Computed values

Calculations on hexagonal Na3Ca3Sb2Bi in #189 (fixed Na3Sr3Sb2Bi cell) with HSE06 hybrid DFT yield a calculated E_g (direct) of 0.874 eV. With r2SCAN+rVV10, we obtain for monoclinic Sr2InBiO2Te3 in #8 a calculated E_g (direct) of 0.882 eV. With mBJ, we obtain for orthorhombic ordered Hg0.75Zn0.25Se in #38 (biaxially strained by +1.5% in the (100) plane) a calculated E_g (direct) of 0.390 eV. With HSE06 hybrid DFT, we obtain for trigonal Mg4SnSiO8 in #156 a calculated E_g (direct) of 4.836 eV. With r2SCAN meta-GGA, we obtain for monoclinic Hf4ZrTiN4O6 in #8 (at a pressure of 4 GPa) a calculated E_g (direct) of 2.813 eV. Calculations on triclinic C6H14Cl2N2O2Zn in #2 (at a pressure of 6 GPa) with RS-DDH yield a calculated E_g (direct) of 6.946 eV. With HSE06 hybrid DFT, we obtain for rhombohedral SrTiO3 in #167 a calculated E_g (direct) of 3.400 eV. Measurements on SrTiO3 (cubic perovskite, Pm-3m) find a smallest direct gap of 3.75 eV (Γ-Γ). Calculations on AsNS2F6 in C2/m with HSE06+D3 yield a calculated E_g (direct) of 3.553 eV. With HSE06 hybrid DFT, we obtain for KRbCd2Co2Cl12 in C2 a calculated E_g (direct) of 3.521 eV. With DD-r2SCANH, we obtain for ZnAg2C2O6 in P-3 a calculated E_g (direct) of 5.497 eV. With HSE06 hybrid DFT, we obtain for orthorhombic Ag2PbSSe2 in #36 (remark: doubtful: the gap is so narrow that the bands may be crossed or inverted) a calculated E_g (direct) of 0.103 eV. With B3PW91, we obtain for tetragonal BaSrTiS4 in #107 a calculated E_g (direct) of 1.210 eV. Calculations on FePSe in P21/c (+0.75% uniaxial strain along [001]) with HSE06 hybrid DFT yield a calculated E_g (direct) of 1.356 eV, a hole effective mass (harmonic mean over directions) of 1.226 m0, an E_strain of 0.866 meV atom⁻¹ and a σ (uniaxial, tension positive) of 2.714 GPa. Calculations on tetragonal CaPb2S3 in #139 with HSEsol yield a calculated E_g (direct) of 1.528 eV and a hole effective mass (harmonic mean over directions) of 0.200 m0. With HSE06+D3(BJ), we obtain for rhombohedral CaZnAsI in #166 ([1-100], [0001] shear strain component = +5.4%) a calculated E_g (direct) of 1.537 eV. With DFT (PBEsol), we obtain for monoclinic YAu3O6 in #12 a calculated E_g (direct) of 1.135 eV.